DFT results

Calculations on KBiO2 in C2/c with r2SCAN yield a single-axis rms displacement u_rms (K, 0 K) of 0.059 Å, a single-axis rms displacement u_rms (Bi, 0 K) of 0.035 Å and a single-axis rms displacement u_rms (O, 0 K) of 0.064 Å.

Calculations on the point defect Co_Hf in CaHfTi2O7 in P-1 (2i site at (0.5, 0.76, 0.97), under the growth conditions most favorable for the defect) with r²SCAN with HSE06 band edges (remark: further charges may be stable) yield a midgap formation energy of 1.42 eV.

With r2SCAN, we obtain for Ir-193 Mossbauer data on Ba7IrAu3 in Cm a ΔEQ(Ir) of 1.16 mm/s, an EFG Vzz (Ir) of 6.51 ×10²¹ V/m² and an EFG asymmetry parameter η at the Ir site of 0.99.

Calculations on FeB-type LaSi with r2SCAN yield a worst-axis resistivity scaling figure of merit ρ0 × λ of 36.5 ×10⁻¹⁶ Ω m².

Calculations on Sr2CuSi in Amm2 with r2SCAN yield a minimum Cu–Si interatomic distance of 2.36 Å, a minimum Sr–Cu interatomic distance of 3.11 Å and a minimum Sr–Si interatomic distance of 3.15 Å.

With r²SCAN+rVV10, we obtain for GaSb(100) on PtAs2(100) a smallest cross-interface atomic separation of 2.55 Å.

With r²SCAN with HSE06 band edges, we obtain for the point defect Al_Ti in HfTiO4 in P-1 (defect formation energy minimized over growth conditions) (remark: further charges may be stable) a midgap formation energy of 0.58 eV.

With r2SCAN, we obtain for the point defect V_Mg⁰ in MgCdO2 in R-3m (under magnesium-rich conditions) (remark: ends as Cd on Mg's site beside a vacancy of Cd) a ΔM_net of 2 Bohr magnetons.

Calculations on the junction between In0.125Al0.625Ga0.25N and Al0.8125In0.1875N, strained to GaN (0001) with HSE06 with spin–orbit coupling (remark: the electron barrier from the first layer into the second missed its lab check) yield a calculated Eg(In0.1875Al0.8125N) of 3.908 eV.

With r²SCAN with spin–orbit coupling, we obtain for MnFeSn4 in I422 an orbital moment μL of Mn with magnetisation parallel to [1 −1 0] of 0.035 Bohr magnetons, an orbital moment μL of Fe with magnetisation parallel to [1 −1 0] of 0.080 Bohr magnetons, a Mn orbital moment for magnetization along the c axis of 0.018 Bohr magnetons and a Fe orbital moment for magnetization along the c axis of 0.086 Bohr magnetons.

Calculations on holes in Ba6Nb2O11 in P1 with HSE06 with spin–orbit coupling (remark: The holes are so heavy that they may hop rather than move in bands, which the calculation assumes) yield a peak τ-scaled power factor σS²/τ at 300 K of 6.0 ×10¹⁰ W/(m K² s), a peak τ-scaled power factor σS²/τ at 600 K of 4.4 ×10¹⁰ W/(m K² s) and a peak τ-scaled power factor σS²/τ at 900 K of 4.0 ×10¹⁰ W/(m K² s).

With r2SCAN, we obtain for RhSi2O(PO4)3 in P321 (at T = 600 K) a percentage share of four-phonon interactions in the scattering of heat-conducting phonons of 26 and a tunnelling contribution as a percentage of thermal conductivity of 52.

With r²SCAN+rVV10, we obtain for BiFeO3(11-20) on K2Te(110) an interface separation energy of 0.86 J/m^2 and an interfacial dipole shift of 0.42 eV.

With HSE06, we obtain for the point defect W_Nb in DyNbO4 in I4_1/a (remark: 4f levels left out) a (0/+1) CTL above the VBM of 3.93 eV and a donor ionization energy (0/+1) of 1.53 eV.

Calculations on TiVSe2I2 in Imm2 with r²SCAN with spin–orbit coupling yield a mL(V) with spins along the a direction of 0.005 Bohr magnetons.

Calculations on Mn6OF11 in C2 with r²SCAN+U shifted to the HSE06 gap yield a direct absorption coefficient at 589 nm of 6.3 per μm.

With r²SCAN with spin–orbit coupling, we obtain for Sc2Fe6Ge3 in P-62m a magnetocrystalline anisotropy coefficient of 0.21 MJ/m³ and a magnetocrystalline energy of 0.035 meV per magnetic atom.

Calculations on electrons in the conduction band of AuInGeS3 in Cmcm with r²SCAN with spin–orbit coupling (remark: The undoped crystal's own electrons and holes change the coefficient by 10 μV/K or more up to 10¹⁸ per cm³ at 900 K, and the second set's often at heavier doping and lower temperature too. Those values hang on the gap, and on giving electrons and holes the same relaxation time. r2SCAN usually makes a gap too narrow. HSE06 gives these bands a gap of 1.23 eV) yield a peak τ-scaled power factor σS²/τ at 300 K of 17 ×10¹⁰ W/(m K² s), a peak τ-scaled power factor σS²/τ at 600 K of 46 ×10¹⁰ W/(m K² s) and a peak τ-scaled power factor σS²/τ at 900 K of 74 ×10¹⁰ W/(m K² s).

Calculations on LiMoS2 in P-1 with r²SCAN shifted to the HSE06 gap yield a direct absorption coefficient at 589 nm of 20 per μm and a limiting efficiency of a 0.5-micrometre-thick solar cell based on the direct absorption spectrum of 28.3 %.

Calculations on SrAgAs in P6_3/mmc with HSE06 with spin–orbit coupling yield a ratio of a-axis electrical conductivity to relaxation time at 300 K without doping of 0.0014 ×10¹⁸ per Ω m s, a ratio of a-axis electrical conductivity to relaxation time at 600 K without doping of 0.094 ×10¹⁸ per Ω m s, a ratio of a-axis electrical conductivity to relaxation time at 900 K without doping of 0.48 ×10¹⁸ per Ω m s, an undoped conductivity σ along lattice vector c divided by scattering time τ at 300 K of 0.00023 ×10¹⁸ per Ω m s, an undoped conductivity σ along lattice vector c divided by scattering time τ at 600 K of 0.017 ×10¹⁸ per Ω m s and an undoped conductivity σ along lattice vector c divided by scattering time τ at 900 K of 0.096 ×10¹⁸ per Ω m s.

Calculations on V7Al in R-3m with r²SCAN with spin–orbit coupling yield a magnetocrystalline anisotropy coefficient of 0.0099 MJ/m³ and a magnetocrystalline energy of 0.0010 meV per magnetic atom.

Calculations on the point defect Co_Zn in LN-type ZnTiO3 (defect formation energy minimized over growth conditions) with r²SCAN with HSE06 band edges (remark: further charges may be stable) yield a ΔEf(q = 0) with the Fermi energy at the VBM of 0.05 eV.

Calculations on Y3Co2In in P4/mmm with r²SCAN with spin–orbit coupling yield an In orbital moment for magnetization along the c axis of -0.003 Bohr magnetons and a mL(In) with spins along the a direction of -0.002 Bohr magnetons.

With r²SCAN with spin–orbit coupling, we obtain for TaCoRhPd in Pmmm a Ta orbital moment for magnetization along the c axis of 0.002 Bohr magnetons.